Q: What does PBEsol on HSE06 geometries give for an O vacancy (charge 0; 4.7 Å into the amorphous SiO2 from the interface; nearest its centre are Si at 1.1 Å, Si at 1.4 Å and O at 2.1 Å) in a stack of SiO2 on Si(110) (remark: atoms' shifts narrowly missed their lab check; one small model of the interface)?
A: The O 1s ΔBE due to the defect (initial state, single atom, r = 2.5 Å from the defect centre) is -0.03 eV, the O 1s ΔBE due to the defect (initial state, single atom, r = 2.6 Å from the defect centre) is -0.05 eV, the O 1s ΔBE due to the defect (initial state, single atom, r = 3.0 Å from the defect centre) is 0.06 eV, the Si 2p ΔBE due to the defect (initial state, single atom, r = 3.0 Å from the defect centre) is -0.02 eV, the O 1s ΔBE due to the defect (initial state, single atom, r = 3.1 Å from the defect centre) is 0.00 eV and the Si 2p ΔBE due to the defect (initial state, single atom, r = 3.3 Å from the defect centre) is -0.02 eV.